First-principles data

When vonsenite (Fe3O2(BO3)) is calculated with r2SCAN+U, the formation energy from the elements is -1.91 eV/atom.
When the barium cobalt nickel silicide Ba2CoNi3Si4 [P-4m2, #115] is calculated with PBEsol, the formation energy from the elements is -0.52 eV/atom.
When CaHf(CN2)3 [R3c, #161] is calculated with HSE06, the formation energy from the elements is -0.68 eV/atom.
We ran r2SCAN on ReRuOs2 [Cmcm] and found that its formation energy from the elements is -0.10 eV/atom.
We ran r2SCAN on the indium sulfide InS [Pnnm, #58] and found that its formation energy from the elements is -0.70 eV/atom. Experimentally, InS (Pnnm) has a formation enthalpy of -138.1 kJ/mol (298.15 K).
When the barium strontium germanide BaSrGe [Pnma, #62] is calculated with r2SCAN, the formation energy from the elements is -0.66 eV/atom.
When WCo7 [P-6m2] is calculated with r2SCAN, the formation energy from the elements is 0.16 eV/atom.
When Bi7Ge6SbO24 [R3, #146] is calculated with HSE06, the formation energy from the elements is -1.48 eV/atom.
We ran r2SCAN on Ba4IrPb12 [Im-3m] and found that its formation energy from the elements is -0.41 eV/atom.
We ran r2SCAN on OsPd11Au4Sn16 intermetallic [P-3m1, #164] and found that its formation energy from the elements is -0.35 eV/atom.
We ran HSE06 on Cs2CdSiO4 [I-4] and found that its formation energy from the elements is -2.01 eV/atom.
We ran r2SCAN on Ag2HgSiS4 [I-42m, #121] and found that its formation energy from the elements is -0.42 eV/atom.
When HfSi [I41/amd] is calculated with r2SCAN, the formation energy from the elements is -0.85 eV/atom. Experimentally, HfSi (Pnma) has a formation enthalpy of -142 kJ/mol (298 K).
When Mg2Cu intermetallic [Fddd, #70] is calculated with r2SCAN, the formation energy from the elements is -0.10 eV/atom. When it is measured, the formation enthalpy is -28.8 kJ/mol, or -0.0995 eV/atom (298 K).
When Pb2MgZn7Sn2O8 [P1, #1] is calculated with r2SCAN+rVV10, the formation energy from the elements is -1.32 eV/atom.
We ran r2SCAN on the cesium zirconium aluminum antimonide CsZr11Al3Sb2 [P4/mmm, #123] and found that its formation energy from the elements is -0.36 eV/atom.
When the cadmium zinc sulfide CdZnS2 [Pna21, #33] is calculated with r2SCAN, the formation energy from the elements is -0.89 eV/atom.
We ran r2SCAN+rVV10 on LiCuCdGeSe2S2 [Pmn21, #31] and found that its formation energy from the elements is -0.65 eV/atom.
When the lithium cadmium sulfide Li2CdS2 [Pna21, #33] is calculated with r2SCAN+rVV10, the formation energy from the elements is -1.14 eV/atom.
When the strontium bismuth oxide SrBi2O4 [P42/mbc, #135] is calculated with r2SCAN+rVV10, the formation energy from the elements is -1.77 eV/atom.
We ran r2SCAN on the scandium gallium nitride Sc6GaN6 [P4/nmm, #129] and found that its formation energy from the elements is -1.95 eV/atom.
We ran OFR2 on TiAg3 [P63/mmc] and found that its formation energy from the elements is 0.05 eV/atom.
When the indium oxide In2O3 [C2/m, #12] is calculated with HSE06, the formation energy from the elements is -1.55 eV/atom. When In2O3 (Ia-3) is measured, the formation enthalpy is -930.9 kJ/mol, or -1.93 eV/atom (298 K).
We ran LAK on TiNiSn intermetallic [F-43m, #216] and found that its formation energy from the elements is -0.42 eV/atom.